Calculated properties

Compound	Space group	System	Method	Result
Ni$_{2}$YbAsP	Fmm2	-	LDA	mean density of states in a window of roughly ±0.4 eV centred on E$_{F}$ 0.554 states/eV per atom
B11 AgTi	-	$\mathrm{Ta_{Ti}}$, 1 in 16	AM05	mean density of states in a window of roughly ±0.4 eV centred on E$_{F}$ 0.632 states/eV per atom
Ca2Pd3Si	R-3m	-	r²SCAN+SOC	mean density of states in a window of roughly ±0.4 eV centred on E$_{F}$ 0.342 states/eV per atom
WTi$_{3}$GeSi$_{7}$	P2	$\mathrm{Va_{Si}}^{×}$ (site 6 of 7), 36-atom cell	PBEsol	mean density of states in a window of roughly ±0.4 eV centred on E$_{F}$ 0.390 states/eV per atom
ordered Ta$_{0.875}$Nb$_{0.125}$C	P2/m	$\mathrm{B_{C}}$ (site 4 of 4), 1 in 16	r²SCAN	mean density of states in a window of roughly ±0.4 eV centred on E$_{F}$ 0.303 states/eV per atom
Cr$_{5}$V$_{3}$	Im-3m	$\mathrm{Va_{V}}^{×}$, 32-atom cell	HLE17	mean density of states in a window of roughly ±0.4 eV centred on E$_{F}$ 1.004 states/eV per atom
gold	Im-3m	$\mathrm{Cr_{Au}}$, 12.5% Cr	mBEEF	mean density of states in a window of roughly ±0.4 eV centred on E$_{F}$ 0.338 states/eV per atom; spin polarization near E$_{F}$ 25.61 %; net spin magnetic moment per cell 4.343 μB; maximum spin magnetic moment on a single atom 4.001 μB
Ru2CeGe2	I4/mmm	neutral Ge-on-Ru antisite (Ge_Ru), 25-atom cell	r²SCAN	mean density of states in a window of roughly ±0.4 eV centred on E$_{F}$ 0.800 states/eV per atom; spin polarization near E$_{F}$ 29.67 %; net spin magnetic moment per cell 5.043 μB; maximum spin magnetic moment on a single atom 0.879 μB
Pt3B	P2221	-	optB88-vdW	mean density of states in a window of roughly ±0.4 eV centred on E$_{F}$ 0.469 states/eV per atom
D03 Fe3Ga	Fm-3m	In substituting for Fe (next to 4 Fe and 4 Ga), 1 in 24	optPBE-vdW	mean density of states in a window of roughly ±0.4 eV centred on E$_{F}$ 0.918 states/eV per atom; spin polarization near E$_{F}$ -36.45 %; net spin magnetic moment per cell 48.73 μB; maximum spin magnetic moment on a single atom 2.409 μB
Ga$_{3}$AgBa	I4mm	$\mathrm{Va_{Ba}}^{×}$, 25-atom cell	HSE06	mean density of states in a window of roughly ±0.4 eV centred on E$_{F}$ 0.377 states/eV per atom
Pt5SSe4Te5	P3m1	P substituting for Se (site 4 of 4), 1 in 12	SOGGA11	mean density of states in a window of roughly ±0.4 eV centred on E$_{F}$ 0.388 states/eV per atom
Al$_{3}$Pt$_{2}$SrBa	Cm	-	r²SCAN+SOC	mean density of states in a window of roughly ±0.4 eV centred on E$_{F}$ 0.446 states/eV per atom; formation energy referenced to the C2/m phases of Sr$_{2}$Pt$_{2}$Al$_{3}$ and Ba$_{2}$Pt$_{2}$Al$_{3}$ 14.40 meV atom⁻¹
NbTiHf$_{2}$Si$_{8}$	Pm	$\mathrm{Zr_{Hf}}$ (site 1 of 2), 1 in 4	r²SCAN+SOC	mean density of states in a window of roughly ±0.4 eV centred on E$_{F}$ 0.338 states/eV per atom
TiV2C2	Immm	-	HSE06	mean density of states in a window of roughly ±0.4 eV centred on E$_{F}$ 0.295 states/eV per atom
CuPd$_{2}$Fe	P4/mmm	$\mathrm{O_{i}}^{×}$, 32-atom cell	r²SCAN	mean density of states in a window of roughly ±0.4 eV centred on E$_{F}$ 0.581 states/eV per atom; spin polarization near E$_{F}$ -53.04 %; net spin magnetic moment per cell 30.4 μB; maximum spin magnetic moment on a single atom 3.353 μB